Simulation summary

## C4 V1 W1 Zr2(112̄0) surface (space group R3m), thickness t = 6.3 Å
HSE12s results
N(E) within ~0.2 eV of E_F: 0.295 states/eV per atom

## Ge1 In1 Te3 (space group P3̄1m), 2D sheet, 4 monolayers
SG4 results
remark: doubtful
directional harmonic mean hole mass ⟨1/m_h*⟩⁻¹: 0.311 m_e

## Br1 F1 Rb1 (space group Fmmm)
HSE06 results
mean atomic volume: 27.6 Å^3/atom

## Ag3 Ba3 Ca1 Pd3 Sr2 (space group C2)
r2SCAN results
B_0: 33 GPa